Simulation summary

When Ti3RuPd2 in P4/mmm is calculated with DFT (r2SCAN), the magnitude of CQ(Pd) is 20.6 MHz and the highest ν_NQR(Pd) is 6.19 MHz.
We ran r2SCAN+U+rVV10 on In2CrSnCl6 in P-1 and found that its minimum chromium–chlorine bond distance d_min is 2.39 angstrom, its minimum tin–chlorine bond distance d_min is 2.79 angstrom and its minimum indium–chlorine bond distance d_min is 3.08 angstrom.
We ran DFT (r2SCAN) on ZnAl3 in Pm-3m and found that its zinc electric field gradient (Vzz) is 0.00 ×10²¹ V/m², its aluminum electric field gradient (Vzz) is -0.60 ×10²¹ V/m², its ηQ(Al) is 0.00, its magnitude of CQ(Al) is 2.13 MHz and its highest ν_NQR(Al) is 0.638 MHz.
We ran DFT (r2SCAN) on Fe3Al4 in I4/mmm and found that its incompressibility is 140 GPa.
When MgIrAgIn in F-43m is calculated with DFT (r2SCAN), the elastic modulus c11 is 140 GPa, the elastic modulus c12 is 122 GPa and the elastic modulus c44 is 75.1 GPa.
When K2YPuTe4 in P2/m is calculated with r2SCAN+rVV10 shifted to the HSE06 gap, the long-wavelength index of refraction is 2.40, the high-frequency dielectric constant is 5.77, the refractive index at 589 nm is 2.63, the optical anisotropy Δn in the long-wavelength limit is 0.194, the birefringence Δn at 589 nm is 0.328 and the energy at which direct absorption first reaches 1 per micrometre is 2.46 eV.
When Mn3Rh4Sn in I4/mmm is calculated with DFT (r2SCAN), the ε2^inter(3 eV) is 12 and the ε2^inter(5 eV) is 9.3.
When BaCa2YAu4 in R-3m is calculated with DFT (r2SCAN), the density of states at the Fermi energy is 0.60 per eV per atom.
We ran hybrid DFT (HSE06) on GaSe2 in P-1 and found that its calculated minimum direct band gap is 1.57 eV and its calculated Eg (with SOC) is 1.51 eV.
We ran DFT (r2SCAN) on Pd2PbBi in Cm and found that its mean Pd Bader volume is 19.0 Å^3, its mean Pb Bader volume is 22.6 Å^3 and its mean Bi Bader volume is 24.0 Å^3.
We ran DFT (r2SCAN) on K4Al3Si3O12Cl sodalite and found that its cell volume per atom is 17 Å³/atom.
We ran r2SCAN shifted to the HSE06 gap on Cs2RbAgF6 in Fm-3m and found that its energy at which direct absorption first reaches 10 per micrometre is 3.11 eV, its absorption coefficient at 589 nm from direct transitions is 0.00 per μm and its photovoltaic efficiency limit of a 0.5 μm film from direct optical transitions is 0.8 %.
We ran DFT (r2SCAN) on Sc2CoAu in P4/mmm and found that its total DOS at the Fermi energy calculated with SOC is 0.47 per eV per atom.
When HfNi6Si4 in P-6m2 is calculated with DFT (r2SCAN), the density of states at the Fermi energy is 0.67 per eV per atom.
When LaZrTa3O11 in C2 is calculated with r2SCAN shifted to the HSE06 gap, the long-wavelength index of refraction is 2.08, the high-frequency dielectric constant is 4.33, the refractive index at 589 nm is 2.13, the optical anisotropy Δn in the long-wavelength limit is 0.011, the birefringence Δn at 589 nm is 0.012 and the Abbe value is 32.
When C16H11AgN4O3 in P-1 is calculated with r2SCAN+rVV10, the Ag 4d orbital occupancy per atom is 9.8, the VBM-referenced center of mass of the occupied Ag 4d partial DOS is -2.12 eV, the C 2p orbital occupancy per atom is 2.6, the VBM-referenced center of mass of the occupied C 2p partial DOS is -5.43 eV, the O 2p orbital occupancy per atom is 4.5 and the VBM-referenced center of mass of the occupied O 2p partial DOS is -3.55 eV.
When Ba2PtGa5 in Cmcm is calculated with DFT (r2SCAN), the ε2^inter(0.5 eV) is 91, the ε2^inter(0.75 eV) is 52, the ε2^inter(1 eV) is 41, the ε2^inter(1.25 eV) is 29, the ε2^inter(1.5 eV) is 25 and the ε2^inter(2 eV) is 18.
When SmFe2Ga8 in Pbam is calculated with DFT (r2SCAN), the net magnetisation without the 4f contribution is 0.00 μB per formula unit.
When Ta6V5Ru in Immm is calculated with DFT (r2SCAN), the elastic modulus c11 is 276 GPa, the elastic modulus c12 is 135 GPa, the elastic modulus c13 is 149 GPa, the elastic modulus c22 is 282 GPa, the elastic modulus c23 is 134 GPa and the elastic modulus c33 is 273 GPa.
We ran r2SCAN+U on CsNpBr4 in Cmcm and found that its Cs 5p orbital occupancy per atom is 6.0, its VBM-referenced center of mass of the occupied Cs 5p partial DOS is -7.69 eV, its Np 6d orbital occupancy per atom is 1.7, its Np 5f orbital occupancy per atom is 4.2, its VBM-referenced center of mass of the occupied Np 5f partial DOS is -0.42 eV and its Br 4p orbital occupancy per atom is 5.4.
When Rb2AgLuF6 in Fm-3m is calculated with r2SCAN+SOC, the r2SCAN+SOC band gap is 3.22 eV.
When LiAg2AsSe4 in I-4 is calculated with r2SCAN+rVV10, the energy above hull (E_hull) is 53 meV/atom, the E_coh is 3.05 eV per atom and the ρ is 5.17 g/cm³.
When Sc2ZrSnB in P4/mmm is calculated with DFT (r2SCAN), the magnitude of CQ(Zr) is 123 MHz, the highest ν_NQR(Zr) is 36.8 MHz, the tin electric field gradient (Vzz) is -0.55 ×10²¹ V/m², the ηQ(Sn) is 0.00, the boron electric field gradient (Vzz) is -0.25 ×10²¹ V/m² and the ηQ(B) is 0.00.
We ran r2SCAN+rVV10 on vanadium(IV) telluride in R-3m and found that its mean V Bader volume is 11.6 Å^3 and its mean Te Bader volume is 33.3 Å^3.